Task: estimate the DFT-HSE06 result for a Rh substitutional on Hf in m-hafnium(IV) oxide (total spin moment of 1 μB in the 0 charge state and 0 μB in the -1 charge state) (remark: the host also self-traps holes; such energies were too low in their lab check).
Answer: photon energy of vertical emission on hole capture at charge -1, if radiative 1.00 eV and Franck-Condon photoionization energy for hole release from charge 0 2.63 eV

Task: estimate the DFT-r2SCAN result for a Cd interstitial defect in diamond cubic elemental silicon in Fd-3m (total spin moment of 0 μB in the +2 charge state and 1 μB in the +1 charge state) (remark: one charge is never the lowest (negative U); such energies were too low in their lab check).
Answer: vertical emission energy for radiative electron capture at charge state +2 0.48 eV, vertical defect-to-conduction-band transition energy, initial charge +1 0.50 eV, photon energy of vertical emission on hole capture at charge +1, if radiative 0.27 eV and Franck-Condon photoionization energy for hole release from charge +2 0.29 eV

Q: What does DD-r2SCAN give for a Ni substitutional on Ga in monoclinic gallium sesquioxide (Ga site with 6 O ligands, mean bond length 2.00 Å, net spin moment 0 μB when the charge is +1 and 1 μB when it is 0) (remark: a lower electronic state was found; such values missed their lab check)?
A: The vertical emission energy for radiative electron capture at charge state +1 is 3.11 eV and the vertical defect-to-conduction-band transition energy, initial charge 0 is 5.33 eV.

Task: estimate the HISS result for interstitial O in beta-Si3N4 in P63/m (net spin 1 μB at charge +1 and 0 μB at charge 0, in a metastable form at charge 0) (remark: such values missed their lab check).
Answer: vertical emission energy for radiative electron capture at charge state +1 4.18 eV, vertical defect-to-conduction-band transition energy, initial charge 0 6.53 eV, photon energy of vertical emission on hole capture at charge 0, if radiative 0.10 eV and Franck-Condon photoionization energy for hole release from charge +1 2.45 eV

Q: What does DFT-HSE06 give for a Cu interstitial defect in quartz (silicon(IV) oxide) in P3₂21 (total spin moment of 1 μB in the 0 charge state and 0 μB in the -1 charge state, with a metastable structure in the 0 charge state) (remark: one charge is never the lowest (negative U); such energies were too low in their lab check)?
A: The vertical emission energy for radiative electron capture at charge state 0 is 2.80 eV, the vertical defect-to-conduction-band transition energy, initial charge -1 is 5.12 eV, the photon energy of vertical emission on hole capture at charge -1, if radiative is 2.70 eV and the Franck-Condon photoionization energy for hole release from charge 0 is 5.03 eV.

Task: estimate the DFT-HSE06 result for a Cl substitutional on C in 4H-carborundum in P6₃mc (h configuration on the C sublattice, M(q = +2) = 1 μ_B, M(q = +1) = 0 μ_B) (remark: the spin is unsure; such energies were too low in their lab check).
Answer: vertical emission energy for radiative electron capture at charge state +2 0.64 eV, vertical defect-to-conduction-band transition energy, initial charge +1 1.38 eV, photon energy of vertical emission on hole capture at charge +1, if radiative 1.76 eV and Franck-Condon photoionization energy for hole release from charge +2 2.50 eV

Task: estimate the HISS result for an As antisite on the In site in CuAu-I ordered In₀.₅Ga₀.₅As (total spin moment of 0 μB in the +2 charge state and 1 μB in the +1 charge state) (remark: such values missed their lab check).
Answer: vertical emission energy for radiative electron capture at charge state +2 0.18 eV, vertical defect-to-conduction-band transition energy, initial charge +1 0.57 eV, photon energy of vertical emission on hole capture at charge +1, if radiative 0.38 eV and Franck-Condon photoionization energy for hole release from charge +2 0.77 eV

Task: estimate the DFT-HSE06 result for a Cr substitutional on Zr in m-zirconium(IV) oxide (total spin moment of 2 μB in the 0 charge state and 3 μB in the -1 charge state) (remark: the host also self-traps holes; such energies were too low in their lab check).
Answer: photon energy of vertical emission on hole capture at charge -1, if radiative 0.45 eV and Franck-Condon photoionization energy for hole release from charge 0 2.87 eV

Task: estimate the DD-r2SCAN result for a Pt substitutional on Si in zinc-blende Si₀.₅Ge₀.₅ in F-43m (chemically ordered alloy, total spin moment of 1 μ_B in the +1 charge state and 2 μ_B in the 0 charge state) (remark: the same atoms are lower as another defect; the spin is unsure; such values missed their lab check).
Answer: vertical emission energy for radiative electron capture at charge state +1 0.68 eV, vertical defect-to-conduction-band transition energy, initial charge 0 0.86 eV, photon energy of vertical emission on hole capture at charge 0, if radiative 0.24 eV and Franck-Condon photoionization energy for hole release from charge +1 0.42 eV

Task: estimate the DFT-HSE06 result for a P substitutional on O in monoclinic InGaZnO₄ (indium gallium zinc oxide) in P2/m (ordered cations, at the O site with nearest neighbours 3 In + 1 Zn (d_avg = 2.12 Å), spin moment 1 μB in the +6 charge state and 0 μB in the +5 charge state) (remark: it has rearranged away from the named sites; one charge is never the lowest (negative U); an unsure charge correction; such energies were too low in their lab check).
Answer: vertical emission energy for radiative electron capture at charge state +6 1.68 eV and Franck-Condon photoionization energy for hole release from charge +6 1.34 eV

Task: estimate the HISS result for a P substitutional on O in alpha-aluminum(III) oxide (total spin moment of 1 μB in the +2 charge state and 0 μB in the +1 charge state, with a metastable structure in the +1 charge state) (remark: one charge is never the lowest (negative U); such values missed their lab check).
Answer: vertical emission energy for radiative electron capture at charge state +2 4.42 eV, vertical defect-to-conduction-band transition energy, initial charge +1 7.58 eV, photon energy of vertical emission on hole capture at charge +1, if radiative 1.87 eV and Franck-Condon photoionization energy for hole release from charge +2 5.02 eV

Q: What does HISS give for Sc on Ga's site next to a vacancy of Ga in wurtzite GaN in P63mc (net spin 3 μB at charge 0 and 2 μB at charge -1) (remark: the spin is unsure; such values missed their lab check)?
A: The vertical emission energy for radiative electron capture at charge state 0 is 1.56 eV, the vertical defect-to-conduction-band transition energy, initial charge -1 is 3.02 eV, the photon energy of vertical emission on hole capture at charge -1, if radiative is 1.03 eV and the Franck-Condon photoionization energy for hole release from charge 0 is 2.50 eV.